Within DD-PBE0, YTlSe2 in P63/mmc (+2% biaxial strain in the (0001) plane) is found to have a theoretical energy band gap of 1.92 eV.
NbTaSc2O8 in P-1 was studied in HSE06 hybrid DFT, where its theoretical energy band gap equals 3.85 eV.
Zn2Ca3Ba in P4mm (on the lattice of BaSr3Zn2) was studied in HISS, where its theoretical energy band gap equals 0.00 eV.
HfNbC in R3m (on the lattice of TiNbC) was studied in SCAN, where its theoretical energy band gap equals 0.00 eV.
Within r²SCAN+rVV10, Cu3AgRu2 in Amm2 (at 6 GPa) is found to have a theoretical energy band gap of 0.00 eV.
α-dimagnesium tricarbide (+6.75% shear strain between [001] and [010]) was studied in DFT-LDA, where its theoretical energy band gap equals 1.64 eV.
Al4InSb5 in I-4m2 was studied in HSE03, where its theoretical energy band gap equals 1.51 eV.
SrCaCl4 in Cmmm was studied in GW (G0W0 from r²SCAN), where its theoretical energy band gap equals 8.68 eV.
PbCu2Mg3 in P4/mmm was studied in HSE06 hybrid DFT, where its theoretical energy band gap equals 0.00 eV.
Within r2SCAN meta-GGA, ZrHf3N2S2 in P3m1 (on the lattice of Hf3ZrC2S2) is found to have a theoretical energy band gap of 0.00 eV.
Zn3Ti in P6_3/mmc was studied in MS2, where its theoretical energy band gap equals 0.00 eV.
Within DD-r²SCANH, w-boron nitride (-3% uniaxial strain along [11-20]) is found to have a theoretical energy band gap of 7.10 eV. In the lab, unstrained BN (phase not stated) shows a band gap of 6.0 eV (indirect).